Compound, Space group, System, Functional, Remark, Result
Al2PAs, Pmn21, "+1.6% biaxial strain in the (001) plane, other dimensions held", DFT (PBEsol), without LO-TO splitting, highest zone-center phonon frequency 402 cm-1
L11 PtCu, No. 166, "uniaxial strain ∥ [0001]: +2%, transverse dimensions constant", PET-OMat-S (machine-learned potential), -, "energy relative to the unstrained cell 4.810 meV/atom; uniaxial stress, positive in tension 5.450 GPa"